DFT results

1. HfMnRhPt (I4̄m2): DFT-r2SCAN DOS(EF) (with SOC) 0.44 per eV per atom, E_coh (SOC) 5.77 eV atom⁻¹